According to r²SCAN+rVV10//rev-vdW-DF2, CHCCCHCHCC/Rh(100) (remark: the same calculation in rev-vdW-DF2 missed its lab check) has an E_f (vs. CH4(g), H2(g)) of 7.58 eV.

At the r²SCAN molecular dynamics level, the recoil ejection of Ge from the surface of Ge(100)-(2×1), with one Cl on each dimer atom (kick along the outward normal to the Ge atom, which has 4 Ge-Ge bonds to the surface and lies 3.28 Å below the highest atom, 1.28 nm² cell at 0 K, one trajectory after a recoil of 10.42 eV) shows a restoring force on the germanium atom at t = 9.99 fs of 4.22 eV/Å, a restoring force on the germanium atom at t = 21.59 fs of 3.98 eV/Å, a restoring force on the germanium atom at t = 34.85 fs of 2.45 eV/Å, a restoring force on the germanium atom at t = 49.47 fs of 2.26 eV/Å, a restoring force on the germanium atom at t = 65.48 fs of 1.00 eV/Å and a restoring force on the germanium atom at t = 82.36 fs of 0.77 eV/Å.

At the RPBE//rev-vdW-DF2 level, IrF6 on O-precovered Ir(111) (7.8 O/nm²) (supercell area of 1.03 nm²) (remark: the same calculation in rev-vdW-DF2 missed its lab check on clean surfaces) shows an adsorption energy E_ads (negative = bound) of -0.27 eV and an adsorption energy relative to that on the clean surface (positive = destabilized) of 0.94 eV.

According to a mean-field microkinetic model on optB88-vdW//rev-vdW-DF2 (worse than guessing on published processes), thermal ALD of CuAl2 on Al/Cu-terminated θ-CuAl2(101) from Cu(P(CH3)3)Cp, then AlI3, then H2 (doses: 10 Pa for 2 s then 100 Pa for 10 s then 100 Pa for 10 s, with 5 s purges) (remark: this model missed its lab check; the precursor already loosens a ligand as it lands; the model has no sink for the precursor's carbon, so any that stays limits growth; saturation is unsure, as dense layers rebuild the surface; self-limited growth, off the film's composition) has a net Al GPC at 400 °C of 0.00 atoms/nm² and a net Cu GPC at 400 °C of 12 atoms/nm².

At the LAK on r²SCAN geometries level, the 102 O atoms in amorphous 3:2:1 indium-gallium-zinc oxide (non-defective cell, melt-quench realization 3) (remark: such values missed their lab check; a learned potential made the glass) shows an avg. ¹⁷O QCC magnitude (C_Q, all sites) of 3.42 MHz, an average magnitude of C_Q(¹⁷O) for the 49 O atoms bonded to 3 metals of 4.37 MHz and an average magnitude of C_Q(¹⁷O) for the 52 O atoms bonded to 4 metals of 2.56 MHz.

At the LDA on r²SCAN+rVV10 geometries level, a freestanding Hf0.5Zr0.5O2 membrane with (110) faces and 4 cation layers, derived from the centrosymmetric Pbcn polymorph (indices based on a 5.0 × 5.7 × 5.2 Å unit cell, layered Hf/Zr ordering, 3 adsorbed H2O per face, 39 Å² surface cell) (remark: the same calculation in r2SCAN+rVV10 missed its lab check; it may have no barrier to the lower form; only metastable) shows a surface formation energy (mean of both faces, relative to the crystal and free H2O at 0 K) of -0.61 J/m^2 and a total-energy change on adsorption per H2O added to the pristine slab (negative if stabilizing) of -1.777 eV.

According to HSE06 ΔSCF on r²SCAN+rVV10 geometries, a C atom (in C6H15O3Si; bonded to 2 H, O and C; C-O 1.49 Å, C-C 1.50 Å) of reacted Si(OEt)4 (split into C6H15O3Si (on Hf and O) and C2H5O (on Hf)) on bare m-HfO2(001) surface (θ = 0.95 nm⁻²) (remark: not checked against measurements; the surface is metastable, as it has a lower form; other products may be lower) has a shift in C 1s binding energy relative to C bonded to 2 H, O and C in gas-phase Si(OEt)4 (TEOS) of 0.98 eV.

According to harmonic transition-state theory on RPBE//rev-vdW-DF2, the reaction Al(C2H5)3* → Al(C2H5)2* + C2H5* on Al/Co-terminated CoAl(110) precovered with 2.2 CH2CHCH2 per nm² (supercell area of 0.91 nm²) (remark: no saddle, as the path falls straight to the products; may be too fast, as any rise to the separated fragments isn't counted) has a log₁₀ of the reaction probability per gas-surface collision at 300 °C, without blocking by the layer of -18.4.

At the rev-vdW-DF2 level, the band of the symmetric C-H stretch of CH2 bonded to C and Zn (one mode per cell) at the reacting site after the step O-SiMe3* + ZnEt2 → O-ZnEt* + SiMe3Et (earlier: SiMe3(NMe2) binds at O-H and loses NMe2 as HNMe2) on hydroxyl-terminated α-Al2O3(0001) (15.3 μ-OH/nm²) (1.4 nm² surface cell) (remark: the product may have lower forms) shows a mean internuclear distance r of the bonds taking part in the stretch of 1.104 Å.

According to LC-ωPBE-D3(BJ)/SMD//B3LYP-D4, the aqueous-phase reaction of OH⁻ with SiF3-SiH2OH (Si cluster model) that breaks the Si-Si bond (1 M etchant, 3 more waters treated explicitly, associative channel) (remark: this method missed its lab check; the change with temperature is unreliable) has a lg(k/s⁻¹) per bond from Eyring theory at 80 °C and c(etchant) = 1 mol/L of -4.1.

At the RPBE ΔSCF on r²SCAN+rVV10 geometries level, a C atom (in CH3; bonded to 3 H, and to Si of the surface) of reacted AlMeCl2 (split into AlCl2 (on Co) and CH3 (on Si)) on clean CoSi2(111) surface with Si–Co–Si trilayer termination (θ = 0.91 nm⁻²) (remark: not checked against measurements; other products may be lower) shows a core-level C 1s binding-energy shift (relative to C bonded to 3 H and Al in gaseous AlMeCl2, after adding the adsorbate-free surface's work function) of -2.21 eV.

According to harmonic transition-state theory on RPBE//rev-vdW-DF2, the reaction NiCp(NO)* → Ni(NO)* + (Cp)* on Si-terminated NiSi2(111) precovered with 5.2 CH3 per nm² (1.15 nm² cell) (remark: may be too fast, as any rise to the separated fragments isn't counted; the reactant is unbound in this method, so this means little) has a log10(kf/s⁻¹) at 200 °C of 0.3, a log10(kf/s⁻¹) at 300 °C of 2.6 and a log10(kf/s⁻¹) at 400 °C of 4.2.

At the harmonic transition-state theory on RPBE//rev-vdW-DF2 level, the reaction HCOOH* → HCOO* + H* on Ru(10-15) precovered with 8.9 O per nm² (1.35 nm² cell) (remark: the layer rearranges into a higher form than its reference, and a lower one may exist; the search may have missed a lower arrangement of the layer) shows a log10(kf/s⁻¹) at 200 °C of 4.2, a log10(kf/s⁻¹) at 300 °C of 5.8, a log10(kf/s⁻¹) at 400 °C of 6.9 and a log10 kb (s⁻¹ per site, unit coverages) at 300 °C of 6.2.

At the TASK on r²SCAN geometries level, Sn_Ga-doped α-Ga2O3 (R-3c) at 3.12% Ga-site occupancy (1.3×10^21 cm^-3) (periodically repeated neutral dopants, lattice constants fixed at the undoped r2SCAN values, no SOC) (remark: not checked against measurements) shows an εF − εc for rigid undoped-host bands at matched electron concentration of 1.208 eV and a Fermi-level density of states N(EF) for the same number of electrons in rigid host bands of 2e+21 per eV per cm³.

At the ωB97M-V//ωB97X-D3(BJ) level, the gas-phase dissociation Zr(vinyl)(NMe2)3⁻ → Zr(NMe2)3⁻ + C2H3 (remark: not checked against measurements; the ion is at best metastable) shows a dissociation energy (T = 0 K) of 3.40 eV.

According to LC-ωPBE-D3(BJ)/SMD//B3LYP-D4 with no outer waters, the reaction of [VO(H2O)5]²⁺ with H2PO4⁻ in water to give [VO(H2PO4)(H2O)4]⁺ and H2O (ligand, in any protonation state: phosphate) (remark: the same calculation in ωB97M-V/SMD missed its lab check; the method's mean absolute error on like measurements is 10.4 log units) has a log10 K_assoc at T = 25 °C of 9.3.

At the HSE06 level, an interstitial Ge atom close to the interface of HfO2/SiO2 with Si0.75Ge0.25(001) pseudomorphically strained to Si (7.0 Å into the Si0.75Ge0.25 from interface 4, the lower (001) face of Si0.75Ge0.25 against SiO2, bonded to 2 Ge + 4 Si at charge +2, bonded to 3 Si at charge -2) (remark: one site in one model; this method missed its lab check) shows an Et − Ev (0/-1), Si0.75Ge0.25 of 0.89 eV, a conduction band minimum of Si0.75Ge0.25 minus the (0/-1) charge transition level of 0.02 eV, an Et − Ev (0/-1), a-HfO2 of 4.37 eV, a conduction band minimum of amorphous HfO2 minus the (0/-1) charge transition level of 1.19 eV, an Et − Ev (0/-1), a-SiO2 of 4.94 eV and a conduction band minimum of amorphous SiO2 minus the (0/-1) charge transition level of 2.54 eV.

At the rev-vdW-DF2 level, C2H5 adsorbed on Al-terminated NiAl(100) (remark: this method missed its lab check) shows an E_f (vs. CH4(g), H2(g)) of 0.42 eV.

According to rev-vdW-DF2//r²SCAN+rVV10, the reaction I* + H* → HI(g) (recombinative desorption) at neighbouring atoms of two dimers in one row (Si-I and Ge-H) on otherwise clean Si(001)-2×1 (2.36 nm² cell) (remark: r2SCAN+rVV10 missed its lab check on barriers; a state with two lone dangling bonds may have a lower, spin-polarized form; no saddle was found) has an Ea of 1.99 eV.

At the transition-state theory on ωB97M-V//r²SCAN+rVV10 level, the reaction GeH4(g) + H* → GeH3* + H2(g) (exchange with a surface group; the molecule's H atom bonds to the surface group's H atom, and the rest of the molecule stays on the surface) at a surface N adatom on H-passivated AlN(0001) (2×2) surface with N adatoms (1.00 nm² supercell) (remark: not checked against measurements) shows a log₁₀ of the rate of crossing the barrier from the gas, per free site, in s⁻¹, at p = 1 Torr and T = 1100 °C of -7.0, a log₁₀ of the rate of crossing the barrier from the gas, per free site, in s⁻¹, at p = 1 Torr and T = 1350 °C of -5.3 and a log₁₀ of the rate of crossing the barrier from the gas, per free site, in s⁻¹, at p = 1 Torr and T = 1600 °C of -4.1.

According to r²SCAN ΔSCF on r²SCAN+rVV10 geometries, an I atom (in a molecule with no bond to the surface; bonded to 5 F) of intact adsorbed IF5 on α-cristobalite SiO2(101) with 4.9 single silanols per nm² (coverage 0.61 per nm²) (remark: not checked against measurements) has an I 3d5/2 XPS peak shift in binding energy, referenced to I with 5 bonded F neighbours in IF5 vapour of -1.09 eV, an initial-state I 3d5/2 chemical shift referenced to I bonded to 5 F atoms in the free IF5 molecule of -0.25 eV and a screening term in ΔEB(I 3d5/2) relative to I bound to 5 F in IF5(g) of -0.84 eV.

According to ωB97M-V/SMD//B3LYP-D4, the Y-O bond-breaking step in the wet etch of Y(OH)2(H2O)-OSi(OH)3 (cluster model of Y silicate) by aqueous HF with H3O⁺ (microsolvated by 3 additional H2O, c(preassociated etchant) = 1 mol/L, entering ligand first adds to the metal center) (remark: this method missed its lab check; includes the metal's uptake of water; the metal may hold too few waters; forms with a further bridge, which can be much lower, were left out) has a ΔE_elec (separated reactants → INT, bond intact, new metal-bound group other than H2O) of -265.6 kJ/mol and a TS2 electronic energy (Y-O bond breaks, vs. free reactants) of -222.9 kJ/mol.

At the r2SCAN level, C on Sb's site at the Ga core of the 90° Shockley partial in GaSb in F-43m (Burgers vector 1/6⟨112⟩, line along ⟨110⟩, glide plane (111), core structure: glide set, with the double-period reconstruction, one defect per 17.3 Å of line) (remark: not checked against measurements; includes the potential of a charged line, which depends on the cell) shows a Fermi level above the bulk VBM at which the defect at the core changes between charge states +1 and -1 of 0.13 eV.

At the DD-PBE0 on HSE06 geometries level, Ti on Hf's site next to a vacancy of O in HfSiO4 in I41/amd (charge -1, spin 1/2, about Cs symmetry, nucleus: Ti with 7 O at 2.11 to 2.27 Å, part of the defect and with the most spin) (remark: transition-metal guests' couplings missed their lab check; the orbital term is left out, and may be large) shows an axial component of the ⁴⁷Ti hyperfine tensor, (A∥ − a_iso)/2 of 18.7 MHz.